| formula | system | theory | remark | result |
|---|---|---|---|---|
| H adatom on Br-terminated Si(100)-(2×1) (one Br per dimer atom) | 0.85/nm² coverage | ωB97M-V//r2SCAN+rVV10 | not checked against measurements; a bond of the surface opens | energy of adsorption, negative when adsorption is favorable -1.20 eV; Ead referenced to 0.5 H₂ 1.15 eV |
| reaction HfFCl₂(g) + e⁻ → HfCl₂(g) + F⁻(g) | - | PBE0-D3(BJ)//ωB97X-D3(BJ) | not checked against measurements | thermochemical onset at 0 K 3.54 eV |
| P63mc 4H-SiC with 0.781% substitution of Si by Al (3.8×10²⁰ cm⁻³) | periodic array of neutral dopants, site beside 4 C (hexagonal), at the undoped r2SCAN lattice, site symmetry 3m | r²SCAN | not checked against measurements; another form is close in energy, and other methods may prefer it | SOC-induced change in E_VBM − EF (undoped host, rigid-band approximation, same hole concentration) 0.004 eV |
| gas-phase dissociative ionization e⁻ + Zr(OEt)2 → Zr(OEt) + OEt⁺ (rearranged) + 2 e⁻ | - | PBE0-D3(BJ)//ωB97X-D3(BJ) | not checked against measurements; a ground state's spin is unsure | thermochemical onset at 0 K 11.26 eV |